Calculated properties

We ran r2SCAN meta-GGA on the V_In[0] defect (site 1 of 3) in In7PAs6 (R3) (28 atoms/cell) and found that its average outward displacement of the defect's nearest neighbors is -0.249 Å and its displacement d_max of the most displaced host atom is 0.292 Å.
When the Al_Ga[0] defect in Li2GaAlGe2 (R3m) (24 atoms/cell) is calculated with DFT (PBE), the average outward displacement of the defect's nearest neighbors is -0.017 Å and the displacement d_max of the most displaced host atom is 0.020 Å.